Computed values

We ran r2SCAN+rVV10 on the reaction AlH3(NMe3) → AlH2(NMe3)* + H* (AlH3(NMe3) = trihydrido(trimethylamine)aluminium) at a full inhibitor layer of aniline (bound by aniline → C6H6N* + ½ H2; 1.9 per nm²) on bare ruthenium(0001) (1.57 nm² cell) and found that its Bader charge of the reacting Ru atom at the transition state is -0.45 e, its Bader charge of the reacting Al atom at the transition state is 2.18 e and its Bader charge of the reacting H atom at the transition state is -0.29 e.